Computed values

HCOOH(ads) on Rh(111) precovered with cyclopentadienyl (Cp) groups at 1.9 per nm², slab cell with a surface area of 1.57 nm²
functional: optB88-vdW//rev-vdW-DF2
remark: the same calculation in rev-vdW-DF2 missed its lab check on clean surfaces; an adsorbed state may be short-lived; the clean surface's cell may differ in width
E$_{ads}$ − E$_{ads}$(clean surface), positive if weaker: 0.05 eV

CH$_3$ surface species on a CoSi$_2$(111) slab with silicon termination
functional: RPBE//rev-vdW-DF2
remark: the same calculation in rev-vdW-DF2 missed its lab check on binding energies
ΔG of adsorption at 200 °C and a pressure of 10 Pa, harmonic adsorbate model: -0.64 eV
ΔG of adsorption at 300 °C and a pressure of 10 Pa, harmonic adsorbate model: -0.41 eV
ΔG of adsorption at 400 °C and a pressure of 10 Pa, harmonic adsorbate model: -0.17 eV